Calculated properties

At the transition-state theory on rev-vdW-DF2//r2SCAN+rVV10 (no better than guessing on published processes) level, the initial uptake of (ethylcyclopentadienyl)(pyrrolyl)ruthenium with no inhibitor on bare Ru(0001) vs. monoclinic ZrO2(-111) hydroxylated to 4.5 nm⁻² bridging OH (precursor pressure at the surface 10 Pa) (remark: this method missed its lab check on sticking probabilities; first steps on ideal surfaces, not a film's selectivity; the limits are for a further step that takes 1 s or no time; this approach missed its lab check on selectivity; uptake on Ru(0001) may be too high; uptake on ZrO2 is rough) shows a lower limit of log10 of the uptake rate on Ru(0001) over that on ZrO2 (150 °C) of 0.0 and a upper limit of log10 of the uptake rate on Ru(0001) over that on ZrO2 (150 °C) of 6.8.